LDA gives a bilayer of GaSe-type GaInS2 (S-Ga-In-S from the bottom) sliding from AbbA BccB to AbbA CaaC stacking (sites lettered from the bottom, anions in capitals) (remark: not checked against measurements; the LDA lacks long-range dispersion) an interlayer binding energy (in AbbA BccB stacking) of 9.28 meV/Å².

r2SCAN gives an O atom (bonded to 4 In; 3.53 Å from the defect) at interstitial H (charge +1; as a hydroxyl; nearest metals In at 2.4 Å, In at 2.6 Å, In at 2.7 Å, Ga at 2.8 Å and Ga at 2.8 Å) in amorphous In-Ga-Zn oxide (In:Ga:Zn = 4:1:1) (remark: not checked against measurements; a learned potential made the glass; includes a lasting rearrangement of the glass; without the cell's charged background, about 0.2 eV higher per unit of positive charge; with the core hole its sign may differ) an initial-state O 1s binding-energy shift (relative to its element's mean in the defect-free film) of -0.56 eV and an initial-state O 1s binding-energy shift (relative to the same atom without the defect) of 0.04 eV.

HSE06 on r²SCAN geometries predicts that a Ga atom (bonded to 4 O; 3.47 Å from the defect) at an O vacancy (charge 0; the missing O was bonded to 4 Zn; nearest metals Zn at 1.6 Å, Zn at 1.7 Å, Zn at 1.8 Å, Zn at 1.8 Å and Ga at 3.5 Å) in a-In–Ga–Zn–O with cation ratio In:Ga:Zn = 1:1:4 (remark: such values missed their lab check; a learned potential made the glass) has a quadrupole coupling C_Q of ⁷¹Ga of -9.9 MHz.

ωB97M-V/SMD//B3LYP-D4 with no outer waters gives [Rh(NO₃)(H₂O)₅]²⁺(aq) (octahedral, singlet, ligand bound by 1 O; ligand, in any protonation state: nitrate) a HOMO energy of -11.250 eV, a LUMO energy (may be a diffuse state) of -0.684 eV, a continuum solvation energy of -1044.9 kJ/mol and a dipole moment (about the center of mass) of 17.88 D.

r2SCAN gives a Ga atom occupying a Si lattice site in IrSi (Pnma) (remark: not checked against measurements) a solution energy (against bulk Ga and bulk Si) of 0.80 eV.

r2SCAN predicts that an O vacancy in amorphous In-Hf oxide (In:Hf = 5:1) (mean over sites, Fermi level at the conduction band minimum, against ½O2) (remark: a learned potential made the glass; not checked against measurements; some of its traps are shallow in r2SCAN, and may ionise in a larger cell) has a formation energy (charge 0) of 3.72 eV.

rev-vdW-DF2//r²SCAN+rVV10 gives O₃ adsorbed on InP(100)-(2×2), ending in P dimers with one H each (coverage 0.72 per nm², reacted: split into O (on In and P) and 2 × O (on P), 2 O-O bonds opened) (remark: not checked against measurements; other products may be lower) a reactive adsorption energy from the gas (negative if exothermic) of -9.07 eV.

HSE06 ΔSCF on r²SCAN+rVV10 geometries gives a surface O atom (bonded to H and Si, and to Hf of the adsorbate; donating an H bond to O; 1.1 Å below the adsorbate-free surface's top heavy atom) beside intact adsorbed Hf(NMe2)4 on amorphous Si₂N₂O (NH₂: 1.7 nm⁻², OH: 3.4 nm⁻², NH: 3.4 nm⁻²) (adsorption density 0.85 nm⁻²) (remark: its lab check passed, but had no case like this; one small patch, and a learned potential made the glass; the surface is metastable, as it has a lower form) a core-level O 1s binding energy (from the vacuum level of the adsorbate-free surface, calibrated to one measured line) of 537.19 eV and a core-level O 1s binding-energy shift (relative to the substrate's own line) of 0.87 eV.

rev-vdW-DF2 predicts that the band of the symmetric C-H stretch of CH3 bonded to N (5 modes per cell) at the reacting site after the step Hf(NMe2)4 → Hf(NMe2)3* + NMe2* on bare buckled-dimer Ge(100)-p(2×2) surface (cell area 1.3 nm²) (remark: the product may have lower forms) has a harmonic wavenumber (intensity-weighted mean) of 2870 cm-1.

r²SCAN ΔSCF predicts that a Ga atom (neighbours O at 1.83, 1.85 and 1.89 Å; H at 1.65 Å; nearest metal Ga at 3.19 Å; 1.64 Å from the defect) at an O vacancy holding one H (charge +1; as H on metal; the missing O was bonded to 1 In and 2 Ga; nearest metals Ga at 1.6 Å, In at 2.2 Å, Ga at 2.8 Å, In at 3.4 Å and Ga at 3.6 Å) in amorphous indium gallium oxide with an atomic In:Ga ratio of 1:1 (remark: not checked against measurements; a learned potential made the glass; includes a lasting rearrangement of the glass; without the cell's charged background, about 0.2 eV higher per unit of positive charge) has a core-level Ga 2p binding-energy shift (relative to its element's mean in the defect-free film) of 0.54 eV.

DD-PBE0 on HSE06 geometries gives a pair made of a Ta atom occupying a Hf lattice site and a Mg atom occupying a Hf lattice site in ordered Hf₀.₅Zr₀.₅O₂ (Pc) (polar orthorhombic phase, Hf and Zr in alternate (001) planes, charge 0, spin 1/2, about C1 symmetry, nucleus: Zr with 7 O at 2.02 to 2.28 Å, 2.28 Å from the atom with the most spin) (remark: the isotropic part lacks core polarization) an axial ⁹¹Zr hyperfine coupling b (A∥ = a + 2b) of -0.20 MHz.

rev-vdW-DF2 predicts that Al(CH3)2 adsorbed on Al/Sc-terminated Al3Sc(111) precovered with 2.5 (MeCp) per nm² (surface cell area 2.03 nm²) (remark: this method missed its lab check on clean surfaces; the surface itself rearranges; may include a further rebuilding of the surface) has a formation energy (against Al(s), CH4(g) and H2(g)) of 0.77 eV.

HSE06 on r²SCAN geometries gives an O atom (bonded to 3 In and 1 Zn; to 2 In and 1 Zn without the defect; 2.60 Å from the defect) at an O vacancy holding one H (charge +1; as H on metal; the missing O was bonded to 3 In and 1 Zn; nearest metals Zn at 2.0 Å, In at 2.1 Å, In at 2.2 Å, In at 2.8 Å and In at 3.5 Å) in amorphous indium zinc oxide with an atomic In:Zn ratio of 2:1 (remark: such values missed their lab check; a learned potential made the glass) a quadrupole coupling C_Q of ¹⁷O of 3.30 MHz.

HSE06 ΔSCF gives an O atom (bonded to 1 H at 0.96 Å, 2 Zn at 2.07 to 2.16 Å and 1 In at 2.32 Å; bonded to the added H; 2.7 Å into the amorphous InGaZnO4 from the interface) at an O vacancy with added H (charge +3; 3.0 Å into the amorphous InGaZnO4 from the interface) in a stack of amorphous SiO2 on amorphous InGaZnO4 (remark: atoms' shifts narrowly missed their lab check; one small model of the interface; includes a wider rearrangement of the stack; an unsure alignment; atoms move off their sites; the passivant doesn't stay bonded at the defect) a core-level O 1s binding-energy shift (relative to the same atom without the defect) of 1.99 eV.

CCSD(T)//ωB97X-D3(BJ) gives the gas-phase dissociative electron attachment e⁻ + MoCpF2 → MoCpF⁻ + F (remark: not checked against measurements; a ground state's spin is unsure) a thermochemical threshold energy at 0 K of 4.05 eV.

r2SCAN predicts that a pair made of F at an interstitial site and a S atom occupying a C lattice site in 4H-SiC (P6₃mc) (4H, q = +1, C site (4 × Si at 1.88–1.90 Å)) has a Bader charge of C (mean over 3 atoms 3.5 Å from the defect's centre) of -2.72 e, a Bader charge of C (mean over 2 atoms 3.9 Å from the defect's centre) of -2.72 e and a Bader charge of C (one atom 4.1 Å from the defect's centre) of -2.74 e.

PBEsol predicts that the band of the symmetric N-H stretch of NH2 bonded to Hf (2 modes per cell) at the reacting site after the step N-Hf(NH2)(NEtMe)2* + NH3 → N-Hf(NH2)2(NEtMe)* + HNEtMe (earlier: Hf(NEtMe)4 binds at N-H and loses NEtMe as HNEtMe, then NH3 replaces the grafted group's NEtMe with NH2, releasing HNEtMe) on β-Si₃N₄(0001) (NH₂: 6.0 nm⁻², NH: 6.0 nm⁻²) (cell area 1.5 nm²) (remark: not checked against measurements; the product may have lower forms; rough, from few k-points) has an infrared intensity (per cell, summed over both in-plane directions) of 4.0 km/mol.

r²SCAN+rVV10 predicts that the reaction PH2* + H* → PH* + H2(g) (elimination from an adsorbed fragment; the group's H leaves with the other site's H) at two bonded surface atoms (Ge-PH2 and Ge-H) on otherwise H-terminated Si(110) (1.25 nm² supercell) (remark: its k-points omit Γ, so the gap may be too wide; the path's product lies well above the lowest) has a highest occupied level of the slab (after the step, with any gaseous product gone, relative to vacuum) of -5.13 eV and a lowest unoccupied level of the slab (after the step, with any gaseous product gone, relative to vacuum) of -4.10 eV.

HSE06 (relaxed in HSE06) + transition-state theory with r²SCAN prefactors predicts that hydrogen interstitial (H_i) in a-In-Al-Zn-O with In:Al:Zn = 3:1:2 (sample-averaged) (remark: a learned potential made the glass; the activation energy is too high, to judge by measurements on In-Ga-Zn oxides) has an activation energy of the defect's diffusivity (charge +1, 100 to 400 °C) of 1.27 eV.

rev-vdW-DF2 predicts that the band of the rock of CH3 bonded to Al (mixed with the motion of the slab's own bonds; 2 modes per cell) at the reacting site after the step O-SiMe3* + AlMe2(OiPr) → O-AlMe(OiPr)* + SiMe4 (earlier: SiMe3(NMe2) binds at O-H and loses NMe2 as HNMe2) on SiO₂(101) (α-cristobalite, 4.9 single silanols/nm²) (cell area 1.6 nm²) (remark: not checked against measurements; the product may have lower forms; less sure, as it couples to atoms that were held) has an infrared intensity (per cell, field normal to the surface) of 24 km/mol.

r2SCAN gives Nb impurity at the (112̄3) symmetric tilt boundary with [11̄00] tilt axis in hexagonal close-packed Ru (Ru substitutional site, 1.2 Å off the boundary plane, 1 solute/0.83 nm²) (remark: this method missed its lab check) a segregation energy from a substitutional site in bulk Ru (negative if bound) of -0.40 eV.

r2SCAN gives C on Si's site at the Frank partial of vacancy type in Si (Fd-3m) (Burgers vector 1/3⟨111⟩, line along ⟨110⟩, fault plane (111), core structure: 5/7 ring, with every atom fourfold, one defect per 15.4 Å of line) a distance from C to its nearest atom (at the core, charge 0) of 1.92 Å, a Löwdin charge of C (at the core, charge 0) of -0.85 e, a distance of its best site from the core's centre (charge 0) of 3.3 Å and an excess Voronoi volume of its best site in the clean core (charge 0) of -10.0 %.

PBEsol (partly with r²SCAN force constants) + T-matrix gives a Zn substitutional in diamond (C) (charge state 0, 2 unpaired spins) (remark: not checked against measurements; leaves out scattering by the defect's spin or reorientation; rough, as its spin state depends on the k-points) a lowest resonant phonon-scattering frequency (sharp or broad, from the scattering phase shifts) of 3.5 THz.

PW6B95-D3(BJ)//ωB97X-D3(BJ) predicts that the gas-phase protolysis TaI5 + HN(CH3)2 → Ta(N(CH3)2)I4 + HI (remark: the same calculation in ωB97M-V missed its lab check on activation energies; part of the path wasn't followed, so the barrier may be higher) has a transition-state enthalpy at 298 K (relative to the separated reactants, singlet path, step 1 of 2) of 18.3 kJ/mol.

DD-PBE0 on HSE06 geometries predicts that a pair made of an Y atom occupying an Al lattice site and a Ti atom occupying an Al lattice site in wurtzite AlN (charge -1, spin 1, about Cs symmetry, nucleus: Al with 4 N at 1.83 to 1.91 Å, 3.17 Å from the atom with the most spin, mean of 2 alike) (remark: the isotropic part lacks core polarization) has an isotropic ²⁷Al hyperfine coupling a of 5.33 MHz and an axial ²⁷Al hyperfine coupling b (A∥ = a + 2b) of 0.60 MHz.

DD-PBE0 on HSE06 geometries predicts that Zr on La's site next to interstitial H in hexagonal La2O3 (P-3m1) (charge +1, spin 1/2, about C1 symmetry, nucleus: Zr with 5 O at 2.05 to 2.22 Å and 1 H at 2.42 Å, part of the defect, 2.42 Å from the atom with the most spin) (remark: hardly checked against measurements for such a metal; this charge is never the stable one; much of the isotropic part may be the PAW potential's error; the isotropic part is numerically unsure by about 3 MHz; the orbital term is left out, and may be large; the isotropic part lacks core polarization) has an isotropic ⁹¹Zr hyperfine coupling a of -184 MHz.

r²SCAN-D4//ωB97X-D3(BJ) gives the gas-phase protolysis SiH3CH3 + H2 → SiH4 + CH4 a reaction enthalpy at 298 K of -14.8 kJ/mol.

HSE06 ΔSCF on r²SCAN geometries predicts that Hf on Y's site next to a vacancy of Y in cubic Y2O3 (Ia-3) (charge -2, on the Y site with 6 O at 2.28 Å and the Y site with 6 O at 2.25 to 2.33 Å, atom: Hf with 6 O at 1.99 to 2.26 Å, part of the defect) (remark: such values missed their lab check, which had only other elements; the frozen core may make Hf's shifts 10 to 20% too large) has a core-level Hf 4f binding-energy shift (relative to Hf on Y's site at charge +1) of -1.10 eV.

HSE06 on r²SCAN geometries gives an O atom (bonded to 2 In and 2 Ga; to 2 In and 1 Ga without the defect; 3.14 Å from the defect) at interstitial H (charge -1; as a hydroxyl; nearest metals Ga at 2.4 Å, In at 2.5 Å, In at 2.7 Å, In at 2.7 Å and In at 2.8 Å) in amorphous In-Ga oxide (In:Ga = 2:1) (remark: such values missed their lab check; a learned potential made the glass; metals trap two of the electrons, and in HSE06 such forms are almost never as stable as charge +1; the sign means little, as η is near 1) a quadrupole coupling C_Q of ¹⁷O of 3.35 MHz.

HISS predicts that a pair made of a Fe atom occupying a Ga lattice site and a B atom occupying a Ga lattice site in wurtzite GaN (overall spin moment 5 μB when the defect charge is 0, 4 μB when it is -1) (remark: such barriers missed their lab check, and real ones can be far lower) has a classical capture barrier from the configuration-coordinate curves (electron capture at charge 0) of 0.29 eV, a Marcus capture barrier (electron capture at charge 0) of 0.27 eV, a classical capture barrier from the configuration-coordinate curves (hole capture at charge -1) of 1.65 eV and a Marcus capture barrier (hole capture at charge -1) of 1.57 eV.

rev-vdW-DF2 gives adsorbed PH₃ on bare Cu(110) (non-dissociative adsorption, θ = 0.93 nm⁻²) (remark: the same calculation in r2SCAN+rVV10 missed its lab check) an adsorption energy (negative if bound) of -0.92 eV.

transition-state theory on PBEsol predicts that a single Fe adatom at an A step (with a square microfacet) of Hf(0001) (remark: the same calculation in r2SCAN+rVV10 missed its lab check on barriers; a lower route may have been missed; functionals disagree on its spin) has a rate per path of hopping on the terrace (25 °C) of 5.3e+06 s⁻¹, a rate per path of hopping on the terrace (100 °C) of 9.2e+07 s⁻¹, a rate per path of hopping on the terrace (250 °C) of 2.4e+09 s⁻¹ and a rate per path of hopping on the terrace (400 °C) of 1.4e+10 s⁻¹.